Calculated properties

| Crystal | Symmetry | Theory | Modulus of rigidity (G) [GPa] | Modulus of elasticity [GPa] |
|---|---|---|---|---|
| cubic titanium copper oxide (Ti3Cu2O) | P4_132 | r2SCAN+rVV10 | 93 | 237 |
| PaHfCo2 | P21/m | DFT-r2SCAN | 39 | 108 |
| tetragonal intermetallic Ti2ZnIn | P4/mmm | DFT-PBEsol | 56 | 144 |
| Sr4Zr3TiO12 | P-1 | r2SCAN+rVV10 | 91 | 231 |